Simulation summary

transition-state theory on HSE06-D3(BJ)//r2SCAN+rVV10 predicts that the reaction Cl* + H* → HCl(g) (recombinative desorption; both atoms leave one Ge atom) with both atoms from the first of two neighbouring top atoms that aren't dimerised (GeH-Cl and GeH-H) on otherwise H-passivated Si(001)-2×1 surface (surface supercell of 2.36 nm²) (remark: r2SCAN+rVV10 missed its lab check on barriers) has a common logarithm of the reaction rate constant over the barrier (s⁻¹) at T = 400 °C of -0.6, a common logarithm of the reaction rate constant over the barrier (s⁻¹) at T = 600 °C of 2.7, a common logarithm of the reaction rate constant over the barrier (s⁻¹) at T = 800 °C of 4.8 and a common logarithm of the reaction rate constant over the barrier (s⁻¹) at T = 1000 °C of 6.3.

transition-state theory on HSE06-D3(BJ)//r2SCAN+rVV10 predicts that the reaction HfCl4 → HfCl3* + Cl* (dissociative adsorption) on bare α-quartz SiO2(0001), closed by siloxane bridges (surface supercell of 1.44 nm²) (remark: r2SCAN+rVV10 missed its lab check on barriers; a lower path may exist; may be largely strain; the saddle may be that of another motion) has a log10 of the rate constant in s⁻¹ from the adsorbed state at 300 °C of -23.1 and a log10 of the rate constant in s⁻¹ from the adsorbed state at 400 °C of -17.9.

transition-state theory on HSE06-D3(BJ)//r2SCAN+rVV10 gives the reaction CH3* + H* → CH4(g) (recombinative desorption) at neighbouring atoms of two dimers in one row (Ge-CH3 and Ge-H) on otherwise clean Si(001)-(2×1) surface (surface supercell of 2.36 nm²) (remark: r2SCAN+rVV10 missed its lab check on barriers; the reference surface relaxed to a lower form) a common logarithm of the reaction rate constant over the barrier (s⁻¹) at T = 400 °C of -4.4, a common logarithm of the reaction rate constant over the barrier (s⁻¹) at T = 600 °C of -0.4, a common logarithm of the reaction rate constant over the barrier (s⁻¹) at T = 800 °C of 2.1 and a common logarithm of the reaction rate constant over the barrier (s⁻¹) at T = 1000 °C of 3.9.

transition-state theory on r2SCAN+rVV10 predicts that the reaction N-Hf(NMe2)3* + NH3 + NH3 → N-Hf(NH2)(NMe2)2* + HNMe2 + NH3 (co-reactant's ligand exchange; following N-H* + Hf(NMe2)4 → N-Hf(NMe2)3* + HNMe2; the grafted Hf is bonded to one NH and one NH2 of the surface) on (0001) surface of β-Si3N4 covered by 6.0 NH2 and 6.0 NH per nm² (surface supercell of 1.50 nm²) (remark: this method missed its lab check on barriers; the products lie above the transition state) has a log10 of the rate constant in s⁻¹ from the adsorbed state at 100 °C of -0.4, a log10 of the rate constant in s⁻¹ from the adsorbed state at 200 °C of 2.1, a log10 of the rate constant in s⁻¹ from the adsorbed state at 300 °C of 3.8 and a log10 of the rate constant in s⁻¹ from the adsorbed state at 400 °C of 4.9.

transition-state theory on ωB97M-V//r2SCAN+rVV10 gives the reaction C2H5* → H* + C2H4(g) (β-hydride elimination; the group's β H atom goes to the Si atom that bore the alkyl) at two neighbouring atoms of a step's edge (Si-C2H5 and Si-H) on H-precovered 4H-SiC(000-1) surface with bilayer steps, bare only where the reaction needs open sites (surface supercell of 2.62 nm²) (remark: not checked against measurements) a common logarithm of the reaction rate constant over the barrier (s⁻¹) at T = 1100 °C of 1.0, a common logarithm of the reaction rate constant over the barrier (s⁻¹) at T = 1350 °C of 3.0 and a common logarithm of the reaction rate constant over the barrier (s⁻¹) at T = 1600 °C of 4.4.